According to DFT (PBEsol), RbPtO₆I in P312 (+1.6% biaxial strain in the (11-20) plane, other dimensions held) (remark: without LO-TO splitting) has a highest phonon wavenumber at q = 0 (without LO–TO splitting) of 636 cm^-1.
At the DFT (PBEsol) level, SrBiAsO₆ in P312 (remark: without LO-TO splitting) shows a highest phonon wavenumber at q = 0 (without LO–TO splitting) of 643 cm^-1.
At the r2SCAN meta-GGA level, Ga₄AlP₄As in Imm2 (+1.6% biaxial strain in the (010) plane, other dimensions held) (remark: without LO-TO splitting) shows a highest phonon wavenumber at q = 0 (without LO–TO splitting) of 443 cm^-1.
At the r2SCAN meta-GGA level, Li₂MgZnN₂ in R3m (+4.5% shear strain between [11-20] and [1-100]) (remark: without LO-TO splitting) shows a highest phonon wavenumber at q = 0 (without LO–TO splitting) of 570 cm^-1.
According to MACE-MPA-0 (machine-learned potential), La4SnSe3 in I4/mmm (+0.8% uniaxial strain along [100]) (remark: without LO-TO splitting) has a highest phonon wavenumber at q = 0 (without LO–TO splitting) of 158 cm^-1.
According to DFT-LDA, Cu₂S in Pn3̄m (remark: without LO-TO splitting) has a highest phonon wavenumber at q = 0 (without LO–TO splitting) of 464 cm^-1.
At the PET-OMat-S (machine-learned potential) level, Ni₅SiAs in P4/mmm (-0.5% uniaxial strain along [001]) (remark: without LO-TO splitting) shows a highest phonon wavenumber at q = 0 (without LO–TO splitting) of 316 cm^-1.
At the rVV10 level, SICl in P1 (on the lattice of SeICl) (remark: without LO-TO splitting) shows a highest phonon wavenumber at q = 0 (without LO–TO splitting) of 425 cm^-1.